- TiIn (001) [Pmma], thickness t = 10.2 Å: DFT-LDA E_vac − EF 4.65 eV
- RbInPo [Cmcm], (001) surface, 11.0 Å film: HSE06 hybrid DFT calculated E_gap 0.88 eV
- PdTeSe [P2_1/m], neutral Se-site vacancy (V_Se), supercell size: 48 atoms: optB88-vdW D(E) averaged from about 0.4 eV below to about 0.4 eV above EF 0.435 states/eV per atom
- Nb5BGe3 [P63/mcm], neutral Nb vacancy (17-fold site), 36-atom cell: r2SCAN meta-GGA D(E) averaged from about 0.4 eV below to about 0.4 eV above EF 0.441 states/eV per atom
- Au12In3Bi [Amm2], neutral In self-interstitial (In_i), supercell size: 32 atoms: r2SCAN meta-GGA maximum host-atom displacement 1.477 angstrom
- TlSe-type In0.5Ga0.5Se (100), thickness t = 8.1 Å: DFT-LDA surface formation energy 0.23 J m⁻²
- Ca2VO4, (010)-cut slab, ≈14-Å-thick layer with the outermost Ca substituted by Mg, indices in the ordered crystal's lattice basis: HSE12s VBM depth below vacuum 6.87 eV
- La2NiZnO6 [C2/m], neutral Zn-site vacancy (V_Zn), 40-atom supercell, elemental reference states: r2SCAN+rVV10 E_form 5.61 eV
- rock salt LaN [Fm-3m]: optB86b-vdW+U calculated E_gap 0.00 eV
- ZrTiPd2, (110) film, about 13 Å thick (on the ordered crystal's own axes), with Zn for the outermost Pd: HSE06 hybrid DFT calculated E_gap 0.00 eV
- Cs2MgCdSbAs [I212121]: r2SCAN meta-GGA heat of formation -0.66 eV per atom
- SrFeCoSi2 (100) [I-4m2], thickness t = 7.9 Å: PET-OMat-S (machine-learned potential) surface formation energy 1.46 J m⁻²
- SrAgVTe3 [P21/m], (100) surface, 7.6 Å film: HSE06 hybrid DFT (remark: doubtful: it includes the strain energy of another functional's geometry) surface formation energy 0.41 J m⁻²
- Au4Ag5In [C2/m], (100) surface, 21.7 Å film: r2SCAN+D3(BJ)-ATM (remark: doubtful: the k-mesh, or the interpolation on it, may be too coarse) E_vac − EF 4.41 eV
- Ag2ZnSiS4 [Pc], Se at the S position (Se_S) (site 2 of 4), site fraction 1/16: OFR2 (remark: doubtful: it includes the strain energy of another functional's geometry) substitution energy E_sub 0.35 eV
- Pt3CuAl2 [P4/mmm]: HSE12s+SOC D(E) averaged from about 0.2 eV below to about 0.2 eV above EF 0.236 states/eV per atom
- CaMgZn2Al2 [P-3m1], neutral Mg-site vacancy (V_Mg), supercell size: 36 atoms: DFT-LDA D(E) averaged from about 0.4 eV below to about 0.4 eV above EF 0.408 states/eV per atom
- BaZnAlSi2 [I-4m2], neutral Ba-site vacancy (V_Ba), 25-atom supercell, elemental reference states: optPBE-vdW (remark: doubtful: it includes the strain energy of another functional's geometry) E_form 1.95 eV
- RhNbO4 [P2/c], (001) surface, 7.7 Å film: HSE06 hybrid DFT calculated smallest valence-to-conduction band gap at the same k-point 2.075 eV
- Cu2HgSiSeTe3 [Cm], Cd substituting for Hg, 1 in 4: HISS+SOC calculated largest Eg near the Fermi energy 1.023 eV, calculated HOMO-LUMO gap 1.023 eV
- Sr2Cu4AlGe3 [P-4m2], neutral Cu-site vacancy (V_Cu) (site 2 of 3), supercell size: 30 atoms: optB88-vdW D(E) averaged from about 0.4 eV below to about 0.4 eV above EF 0.443 states/eV per atom
- MnTiF6 [Fm-3m]: WC (remark: doubtful) average electron effective mass 2.50 m_e
- ordered Sr0.5Ca0.5O (110) [P4/mmm], thickness t = 12.4 Å: rigid-ion Morse (force field) surface formation energy 0.61 J m⁻²
- Cs2PdH2 [Pnnm], (001) surface, 13.6 Å film: HISS+SOC calculated smallest valence-to-conduction band gap at the same k-point 2.437 eV